Computed values

pyrite-type PdSb2 by Meep, on r2SCAN -> wire-grid extinction ratio (ER) at λ = 193 nm 15.1 dB, transmission of the wire grid at 193 nm 27 %
Sb3Te2 (R-3m) by Meep, on r2SCAN+rVV10 -> wire-grid extinction ratio (ER) at λ = 193 nm 13.9 dB, transmission of the wire grid at 193 nm 25 %
sodium neodymium telluride NaNd3Te4 (P6_3/mmc) by Meep, on r2SCAN+rVV10 -> wire-grid extinction ratio (ER) at λ = 193 nm 21.3 dB, transmission of the wire grid at 193 nm 29 %
niobium chromium nitride Nb3Cr3N (Fd-3m) by Meep, on r2SCAN -> wire-grid extinction ratio (ER) at λ = 193 nm 17.1 dB, transmission of the wire grid at 193 nm 33 %
Be2GeSiP4 (I-4), gap: HSE06, wavelength: 193, period: 100, width: 30, height: 150 by an index that was given by hand (remark: with an index that was given by hand) -> wire-grid extinction ratio (ER) at λ = 193 nm 22.9 dB, transmission of the wire grid at 193 nm 45 %, Re(ñ) of the film at 193 nm 1.73, optical constant k of the film at 193 nm 3.46
BaSrDySbO6 (F-43m) by Meep, on r2SCAN with the gap of HSE06 -> wire-grid extinction ratio (ER) at λ = 193 nm 3.0 dB, transmission of the wire grid at 193 nm 79 %
zirconium tin phosphide Zr5Sn3P (P6_3/mcm) by Meep, on r2SCAN -> wire-grid extinction ratio (ER) at λ = 193 nm 21.6 dB, transmission of the wire grid at 193 nm 32 %
samarium osmium oxide Sm6OsO12 (R-3) by Meep, on r2SCAN with the gap of HSE06 -> wire-grid extinction ratio (ER) at λ = 193 nm 5.7 dB, transmission of the wire grid at 193 nm 69 %
Ca-In-Bi compound CaIn2Bi (P4/nmm) by Meep, on r2SCAN+rVV10 -> wire-grid extinction ratio (ER) at λ = 193 nm 6.4 dB, transmission of the wire grid at 193 nm 25 %
chalcopyrite ZnGeP2 (I-42d), gap: own, wavelength: 193, period: 100, width: 30, height: 150 by Meep, on r2SCAN+rVV10 -> wire-grid extinction ratio (ER) at λ = 193 nm 20.7 dB, transmission of the wire grid at 193 nm 36 %
Magnéli phase V6O11 by Meep, on r2SCAN+rVV10 -> wire-grid extinction ratio (ER) at λ = 193 nm 42.8 dB, transmission of the wire grid at 193 nm 28 %
LiLa5Si4ON10 (P1) by Meep, on r2SCAN with the gap of HSE06 -> wire-grid extinction ratio (ER) at λ = 193 nm 37.8 dB, transmission of the wire grid at 193 nm 24 %
Li3Sr3Ni4N4 (Immm) by Meep, on r2SCAN -> wire-grid extinction ratio (ER) at λ = 193 nm 10.9 dB, transmission of the wire grid at 193 nm 27 %
rock-salt CoO (Fm-3m), gap: HSE06, wavelength: 193, period: 100, width: 30, height: 150 by an index that was given by hand (remark: with an index that was given by hand) -> wire-grid extinction ratio (ER) at λ = 193 nm 38.3 dB, transmission of the wire grid at 193 nm 28 %, Re(ñ) of the film at 193 nm 2.26, optical constant k of the film at 193 nm 1.05
Ni3InGe2 (P6/mmm) by Meep, on r2SCAN -> wire-grid extinction ratio (ER) at λ = 193 nm 18.0 dB, transmission of the wire grid at 193 nm 31 %
YBiTe (P4/nmm) by Meep, on r2SCAN+rVV10 -> wire-grid extinction ratio (ER) at λ = 193 nm 15.0 dB, transmission of the wire grid at 193 nm 29 %
vanadium molybdenum oxide V3MoO6 (R3) by Meep, on r2SCAN+U with the gap of HSE06 -> wire-grid extinction ratio (ER) at λ = 193 nm 21.3 dB, transmission of the wire grid at 193 nm 36 %
BaMg4Tl2 (P42/mnm) by Meep, on r2SCAN -> wire-grid extinction ratio (ER) at λ = 193 nm -0.4 dB, transmission of the wire grid at 193 nm 20 %
Ba-La-Bi compound BaLaBi (I4/mmm) by Meep, on r2SCAN -> wire-grid extinction ratio (ER) at λ = 193 nm 10.6 dB, transmission of the wire grid at 193 nm 25 %
Ni6Si2B (P-62m), gap: HSE06, wavelength: 193, period: 100, width: 30, height: 150 by an index that was given by hand (remark: with an index that was given by hand) -> wire-grid extinction ratio (ER) at λ = 193 nm 14.6 dB, transmission of the wire grid at 193 nm 28 %, Re(ñ) of the film at 193 nm 1.22, optical constant k of the film at 193 nm 2.05
zinc tin antimonide ZnSn2Sb3 (P-4m2) by Meep, on r2SCAN+rVV10 -> wire-grid extinction ratio (ER) at λ = 193 nm 5.3 dB, transmission of the wire grid at 193 nm 27 %
Cu(IO3)2 (P21) by Meep, on r2SCAN+U with the gap of HSE06 -> wire-grid extinction ratio (ER) at λ = 193 nm 34.6 dB, transmission of the wire grid at 193 nm 27 %
tantalum cobalt boride Ta2Co6B (Fm-3m) by Meep, on r2SCAN -> wire-grid extinction ratio (ER) at λ = 193 nm 19.0 dB, transmission of the wire grid at 193 nm 32 %
zirconium tantalum carbide ZrTa5C6 (C2/m) by Meep, on r2SCAN -> wire-grid extinction ratio (ER) at λ = 193 nm 25.6 dB, transmission of the wire grid at 193 nm 30 %